Calculated properties

Formula, Symmetry, System, Theory, Result
BeS2Zn, "Pmc21, No. 26", -, "HSE06 with spin-orbit coupling where it matters, averaged at 300 K, over all directions", mean hole mass in HSE06 0.74 mₑ
vanadium pentoxide, "C2/m, No. 12", -, G₀W₀@r2SCAN, lifetime of electrons 15 eV above the conduction bottom by G0W0 1.18 fs
BaCuGeN, "P4/nmm, No. 129", -, DFT (PBEsol), formation energy -0.43 eV per atom
Ti2Ni3Pd3, P63/mmc, "(10-10) surface, no spin", DFT (r2SCAN), surface energy 2.09 J/m²
Ba3Pd2, C2/m, (001) surface, DFT (r2SCAN), surface energy 0.28 J/m²
Cd3CuInS5, "C2, No. 5", -, DFT (r2SCAN), formation energy -0.71 eV per atom
AgAl2F7, "Imma, No. 74", -, DFT (r2SCAN), bulk modulus 62 GPa
CrHfMnO7, "P-3, No. 147", start: r²SCAN, spin-polarised G₀W₀@r2SCAN, margin from the conduction edge up to the lowest empty d level by G0W0 from r2SCAN 0.00 eV